Calculated properties

ScGa6Al (P4/mmm)
functional: r²SCAN
orbital-resolved DOS at E_F for Sc 3d (eV⁻¹ per Sc atom): 0.75
orbital-resolved DOS at E_F for Ga 4s (eV⁻¹ per Ga atom): 0.091
orbital-resolved DOS at E_F for Ga 4p (eV⁻¹ per Ga atom): 0.23
orbital-resolved DOS at E_F for Al 3p (eV⁻¹ per Al atom): 0.15